Relaxed structures from a DFT study of SiCl4 adsorbed on Co/Si-terminated CoSi(100) precovered with 3.2 Me-amd per nm²

They can include metastable forms and reference structures, such as a clean host or a free molecule. Learned potentials proposed many of the starting structures, and made any amorphous part.

A slab (C20Cl4Co64H45N10Si65), relaxed in rev-vdW-DF2 with the first 64 atoms held:
208
Lattice="12.4992 0 0 0 12.4992 0 0 0 30" pbc="T T F"
Co 0 2.219 6
Co 6.25 2.219 6
Co 3.125 5.344 6
Co 9.374 5.344 6
Co 0 8.469 6
Co 6.25 8.469 6
Co 3.125 11.594 6
Co 9.374 11.594 6
Si 0.983 0 6.055
Si 7.232 0 6.055
Si 4.107 3.125 6.055
Si 10.357 3.125 6.055
Si 0.983 6.25 6.055
Si 7.232 6.25 6.055
Si 4.107 9.374 6.055
Si 10.357 9.374 6.055
Si 4.687 0.58 6.874
Si 10.937 0.58 6.874
Co 2.468 1.562 6.929
Co 8.718 1.562 6.929
Si 1.562 3.704 6.874
Si 7.812 3.704 6.874
Co 5.593 4.687 6.929
Co 11.842 4.687 6.929
Si 4.687 6.829 6.874
Si 10.937 6.829 6.874
Co 2.468 7.812 6.929
Co 8.718 7.812 6.929
Si 1.562 9.954 6.874
Si 7.812 9.954 6.874
Co 5.593 10.937 6.929
Co 11.842 10.937 6.929
Co 4.687 2.468 8.21
Co 10.937 2.468 8.21
Co 1.562 5.593 8.21
Co 7.812 5.593 8.21
Co 4.687 8.718 8.21
Co 10.937 8.718 8.21
Co 1.562 11.842 8.21
Co 7.812 11.842 8.21
Si 0.58 1.562 8.264
Si 6.829 1.562 8.264
Si 3.704 4.687 8.264
Si 9.954 4.687 8.264
Si 0.58 7.812 8.264
Si 6.829 7.812 8.264
Si 3.704 10.937 8.264
Si 9.954 10.937 8.264
Co 5.344 0 9.139
Co 11.594 0 9.139
Si 3.125 0.983 9.084
Si 9.374 0.983 9.084
Co 2.219 3.125 9.139
Co 8.469 3.125 9.139
Si 0 4.107 9.084
Si 6.25 4.107 9.084
Co 5.344 6.25 9.139
Co 11.594 6.25 9.139
Si 3.125 7.232 9.084
Si 9.374 7.232 9.084
Co 2.219 9.374 9.139
Co 8.469 9.374 9.139
Si 0 10.357 9.084
Si 6.25 10.357 9.084
Co 0.015 2.231 10.415
Co 6.273 2.234 10.418
Co 3.146 5.365 10.428
Co 9.396 5.36 10.426
Co 0.014 8.454 10.424
Co 6.262 8.467 10.427
Co 3.135 11.578 10.417
Co 9.38 11.591 10.424
Si 4.115 3.143 10.484
Si 10.358 3.127 10.491
Si 0.991 6.246 10.508
Si 7.233 6.245 10.499
Si 4.109 9.35 10.501
Si 10.353 9.358 10.481
Si 0.98 12.489 10.468
Si 7.236 12.495 10.493
Si 10.928 0.549 11.291
Si 4.689 0.575 11.259
Co 2.482 1.528 11.275
Co 8.73 1.542 11.341
Si 1.574 3.693 11.286
Si 7.84 3.683 11.328
Si 10.973 6.8 11.336
Co 8.715 7.812 11.346
Si 1.578 9.927 11.314
Si 7.821 9.936 11.332
Co 5.608 10.888 11.323
Co 11.843 10.893 11.277
Co 5.614 4.669 11.356
Co 11.861 4.663 11.357
Si 4.711 6.806 11.352
Co 2.481 7.788 11.374
Co 10.975 2.427 12.571
Co 4.745 2.483 12.567
Co 1.612 5.562 12.615
Co 7.859 5.581 12.603
Co 4.716 8.712 12.626
Co 10.975 8.724 12.601
Co 7.83 11.838 12.596
Co 1.595 11.865 12.57
Si 0.604 1.558 12.795
Si 6.883 1.551 12.824
Si 9.991 4.639 12.803
Si 3.744 4.705 12.849
Si 0.6 7.746 12.822
Si 6.827 7.792 12.83
Si 3.704 10.892 12.777
Si 9.938 10.924 12.829
Co 2.271 3.051 13.339
Co 5.315 12.479 13.309
Si 3.219 0.935 13.408
Si 9.462 7.15 13.437
Si 0.053 10.314 13.392
Co 11.616 12.422 13.358
Co 8.535 3.023 13.493
Co 5.413 6.128 13.531
Co 2.186 9.304 13.517
Si 9.475 0.909 13.643
Si 0.101 3.967 13.587
Si 6.326 3.99 13.604
Co 11.622 6.112 13.563
Co 8.443 9.262 13.572
Si 6.323 10.336 13.578
Si 3.205 7.187 13.662
H 6.114 1.677 15.349
H 12.395 1.639 15.359
N 8.815 3.143 15.415
N 5.864 3.75 15.397
N 12.323 3.728 15.406
H 8.132 5.123 15.445
N 6.199 10.423 15.421
H 4.301 11.266 15.377
N 9.35 0.899 15.501
H 3.033 5.008 15.476
N 5.652 6.034 15.472
N 11.938 5.995 15.505
N 2.813 7.085 15.482
N 2.252 9.327 15.455
N 8.307 9.508 15.49
H 1.971 11.402 15.534
H 5.551 8.106 15.554
H 12.054 8.072 15.632
H 10.309 9.019 15.613
H 9.946 11.414 15.584
H 9.812 4.93 15.914
C 8.814 4.476 16.009
C 9.136 2.082 16.133
C 0.087 2.46 16.069
C 5.789 2.456 16.054
C 12.153 4.849 16.137
C 5.744 4.883 16.12
C 2.509 8.228 16.144
C 7.269 10.01 16.135
C 5.073 11.021 16.118
C 2.8 5.813 16.188
C 5.792 7.272 16.221
C 1.845 10.523 16.182
H 4.749 2.212 16.346
C 11.994 7.21 16.306
C 9.422 8.985 16.25
C 9.841 12.262 16.269
H 1.139 2.373 16.404
H 0.768 10.473 16.443
H 9.239 7.926 16.518
H 1.803 5.605 16.597
H 6.832 7.401 16.573
H 5.349 11.957 16.636
H 10.836 12.456 16.714
H 11.928 2.313 16.936
H 6.435 2.397 16.946
H 0.385 7.227 16.95
H 4.634 10.328 16.855
H 3.526 5.774 17.011
H 11.113 7.321 16.958
H 8.52 4.498 17.07
H 5.122 7.333 17.097
H 2.415 10.689 17.111
H 9.149 11.973 17.077
H 9.644 9.551 17.169
C 9.239 2.081 17.64
C 12.187 4.73 17.644
C 5.728 4.765 17.625
C 7.181 10.118 17.639
C 2.502 8.252 17.658
H 4.896 4.118 17.945
H 7.044 11.167 17.947
H 10.216 1.708 17.981
H 0.583 4.188 17.985
H 11.313 4.153 17.987
H 6.652 4.294 17.993
H 1.609 8.758 18.047
H 3.377 8.815 18.027
H 6.302 9.565 18.004
H 8.484 1.395 18.061
H 9.082 3.069 18.08
H 5.625 5.734 18.121
H 12.158 5.702 18.144
H 2.546 7.249 18.093
H 8.06 9.719 18.15
Cl 0.789 0.301 18.801
Cl 11.641 9.919 19.115
Si 12.225 11.621 20.072
Cl 10.57 0.127 20.709
Cl 0.885 11.13 21.674

A slab (C20Cl4Co64H45N10Si65), relaxed in rev-vdW-DF2 with the first 64 atoms held:
208
Lattice="12.4992 0 0 0 12.4992 0 0 0 30" pbc="T T F"
Co 0 2.219 6
Co 6.25 2.219 6
Co 3.125 5.344 6
Co 9.374 5.344 6
Co 0 8.469 6
Co 6.25 8.469 6
Co 3.125 11.594 6
Co 9.374 11.594 6
Si 0.983 0 6.055
Si 7.232 0 6.055
Si 4.107 3.125 6.055
Si 10.357 3.125 6.055
Si 0.983 6.25 6.055
Si 7.232 6.25 6.055
Si 4.107 9.374 6.055
Si 10.357 9.374 6.055
Si 4.687 0.58 6.874
Si 10.937 0.58 6.874
Co 2.468 1.562 6.929
Co 8.718 1.562 6.929
Si 1.562 3.704 6.874
Si 7.812 3.704 6.874
Co 5.593 4.687 6.929
Co 11.842 4.687 6.929
Si 4.687 6.829 6.874
Si 10.937 6.829 6.874
Co 2.468 7.812 6.929
Co 8.718 7.812 6.929
Si 1.562 9.954 6.874
Si 7.812 9.954 6.874
Co 5.593 10.937 6.929
Co 11.842 10.937 6.929
Co 4.687 2.468 8.21
Co 10.937 2.468 8.21
Co 1.562 5.593 8.21
Co 7.812 5.593 8.21
Co 4.687 8.718 8.21
Co 10.937 8.718 8.21
Co 1.562 11.842 8.21
Co 7.812 11.842 8.21
Si 0.58 1.562 8.264
Si 6.829 1.562 8.264
Si 3.704 4.687 8.264
Si 9.954 4.687 8.264
Si 0.58 7.812 8.264
Si 6.829 7.812 8.264
Si 3.704 10.937 8.264
Si 9.954 10.937 8.264
Co 5.344 0 9.139
Co 11.594 0 9.139
Si 3.125 0.983 9.084
Si 9.374 0.983 9.084
Co 2.219 3.125 9.139
Co 8.469 3.125 9.139
Si 0 4.107 9.084
Si 6.25 4.107 9.084
Co 5.344 6.25 9.139
Co 11.594 6.25 9.139
Si 3.125 7.232 9.084
Si 9.374 7.232 9.084
Co 2.219 9.374 9.139
Co 8.469 9.374 9.139
Si 0 10.357 9.084
Si 6.25 10.357 9.084
Co 0.015 2.231 10.415
Co 6.272 2.233 10.418
Co 3.146 5.365 10.428
Co 9.396 5.361 10.425
Co 0.015 8.454 10.425
Co 6.262 8.467 10.427
Co 3.135 11.577 10.417
Co 9.38 11.591 10.424
Si 4.115 3.142 10.483
Si 10.358 3.127 10.49
Si 0.991 6.246 10.508
Si 7.233 6.245 10.498
Si 4.109 9.35 10.502
Si 10.353 9.358 10.481
Si 0.98 12.489 10.468
Si 7.235 12.495 10.493
Si 10.928 0.549 11.291
Si 4.689 0.574 11.259
Co 2.482 1.528 11.275
Co 8.73 1.543 11.34
Si 1.574 3.693 11.286
Si 7.839 3.684 11.327
Si 10.973 6.8 11.337
Co 8.715 7.812 11.347
Si 1.578 9.927 11.314
Si 7.821 9.936 11.332
Co 5.607 10.888 11.323
Co 11.842 10.893 11.278
Co 5.613 4.669 11.355
Co 11.861 4.663 11.356
Si 4.711 6.806 11.352
Co 2.481 7.788 11.374
Co 10.975 2.428 12.571
Co 4.745 2.483 12.567
Co 1.612 5.561 12.614
Co 7.859 5.583 12.602
Co 4.715 8.712 12.626
Co 10.975 8.723 12.601
Co 7.829 11.838 12.595
Co 1.594 11.864 12.571
Si 0.604 1.557 12.794
Si 6.883 1.552 12.823
Si 9.992 4.641 12.801
Si 3.744 4.705 12.848
Si 0.6 7.745 12.822
Si 6.828 7.793 12.831
Si 3.704 10.892 12.777
Si 9.938 10.924 12.829
Co 2.271 3.05 13.339
Co 5.316 12.479 13.309
Si 3.22 0.935 13.408
Si 9.463 7.151 13.439
Si 0.052 10.315 13.393
Co 11.615 12.423 13.358
Co 8.534 3.027 13.489
Co 5.413 6.128 13.53
Co 2.185 9.304 13.519
Si 9.473 0.913 13.64
Si 0.101 3.964 13.588
Si 6.326 3.99 13.602
Co 11.624 6.109 13.564
Co 8.444 9.262 13.574
Si 6.323 10.335 13.578
Si 3.205 7.186 13.661
H 6.118 1.677 15.348
H 12.398 1.632 15.359
N 8.815 3.153 15.409
N 5.865 3.75 15.395
N 12.327 3.721 15.409
H 8.132 5.132 15.439
N 6.197 10.421 15.421
H 4.29 11.245 15.378
N 9.343 0.907 15.496
H 3.038 5.006 15.473
N 5.654 6.034 15.471
N 11.941 5.988 15.505
N 2.814 7.082 15.48
N 2.248 9.324 15.458
N 8.309 9.515 15.492
H 1.946 11.395 15.539
H 5.55 8.106 15.553
H 12.051 8.065 15.632
H 10.31 9.019 15.612
H 9.918 11.418 15.578
H 9.813 4.939 15.908
C 8.815 4.485 16.004
C 9.133 2.091 16.128
C 0.088 2.451 16.071
C 5.79 2.456 16.053
C 12.156 4.842 16.139
C 5.746 4.883 16.119
C 2.509 8.224 16.145
C 7.269 10.014 16.136
C 5.066 11.011 16.118
C 2.803 5.81 16.186
C 5.796 7.272 16.219
C 1.835 10.516 16.189
H 4.751 2.212 16.343
C 11.991 7.202 16.306
C 9.428 9.007 16.258
C 9.821 12.266 16.263
H 1.139 2.363 16.412
H 0.761 10.454 16.46
H 1.806 5.6 16.594
H 6.837 7.403 16.567
H 9.243 7.957 16.559
H 5.335 11.952 16.632
H 10.817 12.45 16.71
H 11.924 2.304 16.934
H 6.435 2.398 16.946
H 4.636 10.317 16.859
H 3.529 5.771 17.009
H 0.379 7.224 16.953
H 11.106 7.311 16.953
H 8.521 4.507 17.065
H 5.129 7.332 17.098
H 2.412 10.688 17.113
H 9.125 11.984 17.07
H 9.661 9.597 17.158
C 9.234 2.09 17.635
C 12.19 4.724 17.645
C 5.731 4.765 17.624
C 7.182 10.123 17.639
C 2.508 8.245 17.657
H 4.899 4.119 17.945
H 7.035 11.172 17.946
H 10.204 1.7 17.977
H 11.316 4.147 17.989
H 0.586 4.182 17.987
H 6.655 4.293 17.991
H 3.393 8.795 18.023
H 6.309 9.562 18.007
H 8.467 1.418 18.055
H 9.093 3.081 18.073
H 5.629 5.734 18.12
H 12.161 5.696 18.145
H 2.54 7.241 18.091
H 1.625 8.763 18.051
H 8.067 9.735 18.149
Cl 0.452 0.107 18.912
Cl 11.662 9.548 19.25
Si 11.87 11.378 20.123
Cl 10.019 12.174 20.437
Cl 0.333 11.172 21.907

A slab (C20Cl4Co64H45N10Si65), relaxed in rev-vdW-DF2 with the first 64 atoms held:
208
Lattice="12.4992 0 0 0 12.4992 0 0 0 30" pbc="T T F"
Co 0 2.219 6
Co 6.25 2.219 6
Co 3.125 5.344 6
Co 9.374 5.344 6
Co 0 8.469 6
Co 6.25 8.469 6
Co 3.125 11.594 6
Co 9.374 11.594 6
Si 0.983 0 6.055
Si 7.232 0 6.055
Si 4.107 3.125 6.055
Si 10.357 3.125 6.055
Si 0.983 6.25 6.055
Si 7.232 6.25 6.055
Si 4.107 9.374 6.055
Si 10.357 9.374 6.055
Si 4.687 0.58 6.874
Si 10.937 0.58 6.874
Co 2.468 1.562 6.929
Co 8.718 1.562 6.929
Si 1.562 3.704 6.874
Si 7.812 3.704 6.874
Co 5.593 4.687 6.929
Co 11.842 4.687 6.929
Si 4.687 6.829 6.874
Si 10.937 6.829 6.874
Co 2.468 7.812 6.929
Co 8.718 7.812 6.929
Si 1.562 9.954 6.874
Si 7.812 9.954 6.874
Co 5.593 10.937 6.929
Co 11.842 10.937 6.929
Co 4.687 2.468 8.21
Co 10.937 2.468 8.21
Co 1.562 5.593 8.21
Co 7.812 5.593 8.21
Co 4.687 8.718 8.21
Co 10.937 8.718 8.21
Co 1.562 11.842 8.21
Co 7.812 11.842 8.21
Si 0.58 1.562 8.264
Si 6.829 1.562 8.264
Si 3.704 4.687 8.264
Si 9.954 4.687 8.264
Si 0.58 7.812 8.264
Si 6.829 7.812 8.264
Si 3.704 10.937 8.264
Si 9.954 10.937 8.264
Co 5.344 0 9.139
Co 11.594 0 9.139
Si 3.125 0.983 9.084
Si 9.374 0.983 9.084
Co 2.219 3.125 9.139
Co 8.469 3.125 9.139
Si 0 4.107 9.084
Si 6.25 4.107 9.084
Co 5.344 6.25 9.139
Co 11.594 6.25 9.139
Si 3.125 7.232 9.084
Si 9.374 7.232 9.084
Co 2.219 9.374 9.139
Co 8.469 9.374 9.139
Si 0 10.357 9.084
Si 6.25 10.357 9.084
Co 0.015 2.224 10.423
Co 6.272 2.217 10.418
Co 3.137 5.335 10.417
Co 9.388 5.344 10.427
Co 0.011 8.472 10.423
Co 6.264 8.475 10.423
Co 3.141 11.605 10.418
Co 9.395 11.607 10.422
Si 4.11 3.105 10.486
Si 10.357 3.111 10.494
Si 0.979 6.244 10.473
Si 7.241 6.243 10.49
Si 4.109 9.381 10.484
Si 10.359 9.372 10.497
Si 0.982 12.492 10.496
Si 7.237 12.498 10.5
Si 4.705 0.559 11.321
Si 10.96 0.555 11.335
Si 1.596 3.679 11.31
Si 7.837 3.692 11.328
Co 5.606 4.656 11.284
Co 11.839 4.676 11.326
Si 4.694 6.811 11.292
Si 10.953 6.804 11.336
Co 2.479 7.767 11.292
Co 8.74 7.765 11.327
Si 1.562 9.919 11.297
Si 7.816 9.94 11.285
Co 5.606 10.918 11.348
Co 2.481 1.532 11.355
Co 8.734 1.542 11.356
Co 11.855 10.915 11.351
Co 4.724 2.467 12.595
Co 10.968 2.459 12.609
Co 1.595 5.608 12.573
Co 7.859 5.625 12.614
Co 4.724 8.717 12.571
Co 10.97 8.704 12.593
Co 1.607 11.797 12.584
Co 7.86 11.824 12.597
Si 0.611 1.515 12.802
Si 6.854 1.532 12.792
Si 3.72 4.664 12.785
Si 9.948 4.659 12.816
Si 0.575 7.781 12.831
Si 6.847 7.812 12.822
Si 3.734 10.926 12.824
Si 10.001 10.938 12.842
Co 8.477 9.335 13.329
Si 0.108 4.001 13.396
Si 6.307 4.074 13.419
Co 5.329 6.191 13.407
Si 3.214 7.171 13.444
Co 2.246 9.284 13.366
Co 2.252 3.041 13.5
Co 8.466 3.026 13.523
Co 5.395 12.418 13.47
Co 11.659 12.403 13.505
Si 3.179 0.88 13.597
Si 9.447 0.898 13.621
Co 11.609 6.08 13.557
Si 9.512 7.212 13.614
Si 0.089 10.271 13.629
Si 6.316 10.278 13.61
N 2.738 0.74 15.412
N 9.049 0.715 15.434
H 11.467 2.017 15.44
N 2.606 3.04 15.429
H 5.619 8.088 15.42
H 7.912 8.576 15.446
N 5.861 10.168 15.417
H 2.875 11.157 15.386
H 9.491 11.172 15.409
N 5.64 12.456 15.402
N 11.906 12.471 15.434
N 8.584 2.972 15.46
H 2.913 5.112 15.493
N 11.478 6.103 15.488
N 9.445 7.177 15.461
H 0.252 8.169 15.533
N 12.344 10.206 15.471
H 4.928 1.912 15.579
H 8.288 5.032 15.589
H 6.653 1.755 15.735
H 1.003 5.724 15.68
C 5.709 1.274 16.01
C 11.855 1.256 16.13
C 8.756 1.837 16.126
C 2.678 1.899 16.102
C 3.017 4.239 16.148
C 5.424 8.947 16.079
C 5.77 11.345 16.098
C 12.145 11.372 16.132
C 9.083 11.922 16.101
C 2.732 11.97 16.115
C 8.191 4.145 16.224
C 0.087 5.547 16.25
C 10.443 6.58 16.15
C 8.439 7.94 16.18
C 0.22 9.021 16.223
H 4.332 8.962 16.255
H 0.365 1.575 16.434
H 4.086 4.181 16.429
H 12.484 4.45 16.375
H 8.071 11.591 16.373
H 7.125 4.074 16.527
H 1.77 11.803 16.608
H 7.688 7.295 16.668
H 1.22 9.124 16.686
H 8.886 8.612 16.934
H 3.523 11.906 16.872
H 11.213 1.242 17.024
H 5.938 8.775 17.04
H 11.989 8.792 17.017
H 9.71 11.931 17.004
H 5.611 1.272 17.107
H 8.799 4.284 17.133
H 2.433 4.417 17.067
H 0.206 6.009 17.244
C 8.604 1.8 17.628
C 2.739 1.906 17.612
C 5.827 11.268 17.609
C 12.181 11.336 17.645
C 10.335 6.472 17.655
H 7.702 2.345 17.942
H 6.709 10.692 17.93
H 8.537 0.779 18.014
H 2.572 0.912 18.039
H 3.721 2.268 17.959
H 1.984 2.591 18.025
H 10.739 5.513 18.004
H 9.293 6.543 17.983
H 4.946 10.737 18.005
H 0.567 10.799 18.015
H 11.303 10.79 18.029
H 9.463 2.293 18.114
H 5.871 12.252 18.085
H 12.181 12.337 18.087
Cl 2.81 7.31 18.182
H 10.901 7.271 18.164
Cl 5.775 5.787 18.313
Si 4.314 6.694 19.402
Cl 5.1 8.309 20.37
Cl 3.576 5.37 20.769

A slab (C20Cl4Co64H45N10Si65), relaxed in rev-vdW-DF2 with the first 64 atoms held:
208
Lattice="12.4992 0 0 0 12.4992 0 0 0 30" pbc="T T F"
Co 0 2.219 6
Co 6.25 2.219 6
Co 3.125 5.344 6
Co 9.374 5.344 6
Co 0 8.469 6
Co 6.25 8.469 6
Co 3.125 11.594 6
Co 9.374 11.594 6
Si 0.983 0 6.055
Si 7.232 0 6.055
Si 4.107 3.125 6.055
Si 10.357 3.125 6.055
Si 0.983 6.25 6.055
Si 7.232 6.25 6.055
Si 4.107 9.374 6.055
Si 10.357 9.374 6.055
Si 4.687 0.58 6.874
Si 10.937 0.58 6.874
Co 2.468 1.562 6.929
Co 8.718 1.562 6.929
Si 1.562 3.704 6.874
Si 7.812 3.704 6.874
Co 5.593 4.687 6.929
Co 11.842 4.687 6.929
Si 4.687 6.829 6.874
Si 10.937 6.829 6.874
Co 2.468 7.812 6.929
Co 8.718 7.812 6.929
Si 1.562 9.954 6.874
Si 7.812 9.954 6.874
Co 5.593 10.937 6.929
Co 11.842 10.937 6.929
Co 4.687 2.468 8.21
Co 10.937 2.468 8.21
Co 1.562 5.593 8.21
Co 7.812 5.593 8.21
Co 4.687 8.718 8.21
Co 10.937 8.718 8.21
Co 1.562 11.842 8.21
Co 7.812 11.842 8.21
Si 0.58 1.562 8.264
Si 6.829 1.562 8.264
Si 3.704 4.687 8.264
Si 9.954 4.687 8.264
Si 0.58 7.812 8.264
Si 6.829 7.812 8.264
Si 3.704 10.937 8.264
Si 9.954 10.937 8.264
Co 5.344 0 9.139
Co 11.594 0 9.139
Si 3.125 0.983 9.084
Si 9.374 0.983 9.084
Co 2.219 3.125 9.139
Co 8.469 3.125 9.139
Si 0 4.107 9.084
Si 6.25 4.107 9.084
Co 5.344 6.25 9.139
Co 11.594 6.25 9.139
Si 3.125 7.232 9.084
Si 9.374 7.232 9.084
Co 2.219 9.374 9.139
Co 8.469 9.374 9.139
Si 0 10.357 9.084
Si 6.25 10.357 9.084
Co 0.016 2.224 10.422
Co 6.272 2.217 10.419
Co 3.137 5.335 10.417
Co 9.388 5.344 10.427
Co 0.011 8.472 10.423
Co 6.265 8.476 10.423
Co 3.141 11.606 10.418
Co 9.395 11.608 10.423
Si 7.237 -0.001 10.501
Si 4.11 3.104 10.486
Si 10.357 3.111 10.494
Si 0.979 6.244 10.472
Si 7.241 6.244 10.49
Si 4.109 9.382 10.485
Si 10.359 9.372 10.497
Si 0.983 12.492 10.496
Si 4.705 0.558 11.322
Si 10.961 0.555 11.336
Si 1.596 3.68 11.309
Si 7.837 3.693 11.328
Co 5.607 4.656 11.283
Co 11.839 4.675 11.326
Si 4.695 6.812 11.292
Si 10.953 6.803 11.336
Co 2.479 7.766 11.291
Co 8.74 7.766 11.327
Si 1.563 9.919 11.296
Si 7.816 9.941 11.284
Co 5.606 10.918 11.349
Co 2.481 1.532 11.355
Co 8.735 1.542 11.357
Co 11.856 10.915 11.35
Co 4.724 2.466 12.596
Co 10.97 2.458 12.61
Co 1.595 5.609 12.572
Co 7.859 5.626 12.614
Co 4.725 8.717 12.572
Co 10.97 8.703 12.591
Co 1.608 11.796 12.582
Co 7.862 11.826 12.598
Si 0.613 1.515 12.803
Si 6.855 1.532 12.794
Si 3.721 4.666 12.783
Si 9.948 4.659 12.815
Si 0.574 7.779 12.83
Si 6.848 7.812 12.822
Si 3.734 10.926 12.832
Si 10.001 10.939 12.843
Co 8.478 9.336 13.328
Si 0.11 3.999 13.396
Si 6.308 4.074 13.419
Co 5.33 6.191 13.406
Si 3.215 7.17 13.443
Co 2.246 9.283 13.365
Co 2.254 3.046 13.498
Co 8.467 3.028 13.522
Co 5.395 12.418 13.471
Co 11.663 12.401 13.505
Si 3.176 0.88 13.598
Si 9.45 0.9 13.623
Co 11.608 6.077 13.56
Si 9.512 7.214 13.614
Si 0.086 10.265 13.623
Si 6.318 10.279 13.61
N 9.061 0.725 15.438
N 2.733 0.755 15.411
H 11.492 2.008 15.448
N 2.628 3.053 15.427
H 5.637 8.089 15.431
H 7.942 8.622 15.441
N 5.874 10.17 15.418
H 2.484 11.185 15.373
H 9.475 11.177 15.411
N 5.642 12.457 15.402
N 11.915 12.46 15.435
H 4.978 1.931 15.531
N 8.591 2.981 15.458
H 2.888 5.131 15.489
N 11.469 6.091 15.492
N 9.45 7.192 15.461
H 0.245 8.154 15.52
N 12.342 10.193 15.464
H 8.277 5.04 15.582
H 0.986 5.679 15.689
H 6.682 1.727 15.815
C 5.708 1.273 16.018
C 11.876 1.242 16.134
C 2.715 1.916 16.1
C 8.774 1.85 16.127
C 3.028 4.259 16.139
C 5.423 8.953 16.076
C 5.784 11.347 16.098
C 12.149 11.357 16.129
C 9.091 11.934 16.108
C 2.652 11.985 16.111
C 8.193 4.154 16.22
C 10.439 6.583 16.152
C 8.468 7.988 16.178
C 0.217 9.004 16.211
H 4.326 8.969 16.221
C 0.066 5.518 16.257
H 0.39 1.553 16.436
H 4.106 4.229 16.392
H 12.445 4.423 16.385
H 8.08 11.618 16.401
H 7.13 4.074 16.53
H 7.71 7.367 16.687
H 1.219 9.105 16.671
H 3.566 11.75 16.672
H 1.812 11.985 16.811
H 8.938 8.663 16.916
H 11.237 1.231 17.031
H 11.989 8.775 17.007
H 9.735 11.936 16.999
H 5.526 1.272 17.103
H 8.805 4.301 17.125
H 2.459 4.418 17.072
H 5.909 8.791 17.053
H 0.192 5.981 17.251
C 8.642 1.823 17.632
C 2.839 1.926 17.607
C 5.858 11.279 17.61
C 12.184 11.312 17.641
C 10.329 6.481 17.657
H 3.734 2.489 17.914
H 6.702 10.644 17.921
H 8.626 0.805 18.031
H 2.91 0.919 18.027
H 7.719 2.33 17.95
H 10.718 5.517 18.01
H 9.287 6.568 17.984
H 0.569 10.772 18.009
H 4.948 10.818 18.029
H 11.305 10.762 18.019
H 1.974 2.435 18.065
H 9.482 2.362 18.101
Cl 2.821 7.317 18.136
H 5.983 12.261 18.073
H 12.181 12.309 18.09
H 10.905 7.273 18.165
Cl 5.795 5.81 18.292
Si 4.276 6.625 19.373
Cl 5.002 8.171 20.491
Cl 3.493 5.196 20.603
